Crystal; Space group; Case; Method; Heat of formation [eV/atom]
TlNb₂CTe₂; P3̄m1; -; r2SCAN; -0.49
CsCaIBr₂; P4/mmm; -; PBE; -1.86
MgNi(CO₃)₂; R3̄; -; r2SCAN; -1.81
NaGaH4; Ama2; -; r2SCAN; -0.16
CoAsTe; Pmn2₁; -; r2SCAN+rVV10; -0.24
CsAuTiSe₃; Cmcm; -; r2SCAN+rVV10; -0.97
Ti₃Ru₂RhAs₃; Amm2; -; r2SCAN; -0.82
V3W15P2; I-4m2; no spin; r2SCAN; -0.17
Li₂Co₂VO₄(AsO₄); Amm2; -; r2SCAN+U; -1.92
V₅Co₂B₁₂; Immm; -; PBE; -0.68
PNH₃Cl₃; P1̄; -; r2SCAN+D4; -0.60
SrPbFe₂O₅; P4/mmm; -; r2SCAN; -1.87
Cd(NH₂)I; Pmma; -; optB86b-vdW; -0.37
Cs₄CaMg₃F₁₂; R3̄m; -; r2SCAN; -3.58
double perovskite La₂ZnTiO₆; -; -; r2SCANh; -3.31
Ru₄Si₃Te; R3; non-spin-polarized; r2SCAN; -0.26
Na₂SnTeO₆; P3̄1c; -; r2SCAN; -1.65
Sc₅Ni₃C₆; Pmm2; -; r2SCAN; -0.46
ScVGe; I4/mmm; -; PBEsol; -0.63
HoCoO₃; Pnma; -; PBE; -2.30
Cs₂AgF; R3̄m; -; r2SCAN; -1.29
Rb2Ba2BiI3; R-3m; -; r2SCAN+rVV10; -1.65
Cd₃SeO₆; R3; -; r2SCAN; -1.03
FeRuSi₂; Fm3̄m; -; r2SCAN; -0.39
BaSeS; P2₁3; -; r2SCAN; -1.52
MoF₃; Pnma; -; HSE06; -2.50
Li₅NBr₂; Immm; -; r2SCAN; -1.12
SrCa₂TeO₆; P2₁/c; non-spin-polarized; r2SCAN; -2.56
wurtsalt ZnZrN₂; -; -; HSE06; -1.02
Y₂ZrO₅; P2₁/m; -; r2SCAN; -3.82
CaTa₂O₄; Pmc2₁; -; r2SCAN; -2.88
PN₂H; P1; -; r2SCAN; -0.40